Formula, Symmetry, Theory, Result
hexagonal BaRu2In9, P6/mmm, r2SCAN, interband imaginary permittivity ε″ at 3 eV 17; interband imaginary permittivity ε″ at 5 eV 6.8
hexagonal SrPd3Bi3, P63/m, r2SCAN+rVV10, interband imaginary permittivity ε″ at 0.5 eV 74; interband imaginary permittivity ε″ at 0.75 eV 51; interband imaginary permittivity ε″ at 1 eV 32; interband imaginary permittivity ε″ at 1.25 eV 24; interband imaginary permittivity ε″ at 1.5 eV 19; interband imaginary permittivity ε″ at 2 eV 17
monoclinic Ca2AlSn2, C2/m, r2SCAN, interband imaginary permittivity ε″ at 3 eV 17; interband imaginary permittivity ε″ at 5 eV 5.9
tetragonal PtZnGe, P4/nmm, r2SCAN, interband imaginary permittivity ε″ at 0.5 eV 95; interband imaginary permittivity ε″ at 0.75 eV 48; interband imaginary permittivity ε″ at 1 eV 50; interband imaginary permittivity ε″ at 1.25 eV 28; interband imaginary permittivity ε″ at 1.5 eV 19; interband imaginary permittivity ε″ at 2 eV 15
monoclinic Mg4Rh2Bi5, P2/m, r2SCAN, interband imaginary permittivity ε″ at 3 eV 11; interband imaginary permittivity ε″ at 5 eV 6.4
Mg2Cu2Ga3, C2/m, r2SCAN, interband imaginary permittivity ε″ at 3 eV 16; interband imaginary permittivity ε″ at 5 eV 4.4
tetragonal Ta2RuSi2, P4/mbm, r2SCAN, interband imaginary permittivity ε″ at 0.5 eV 13; interband imaginary permittivity ε″ at 0.75 eV 32; interband imaginary permittivity ε″ at 1 eV 32; interband imaginary permittivity ε″ at 1.25 eV 21; interband imaginary permittivity ε″ at 1.5 eV 21; interband imaginary permittivity ε″ at 2 eV 24
hexagonal Er5Tl3, P63/mcm, r2SCAN, interband imaginary permittivity ε″ at 0.5 eV 43; interband imaginary permittivity ε″ at 0.75 eV 35; interband imaginary permittivity ε″ at 1 eV 23; interband imaginary permittivity ε″ at 1.25 eV 23; interband imaginary permittivity ε″ at 1.5 eV 23; interband imaginary permittivity ε″ at 2 eV 18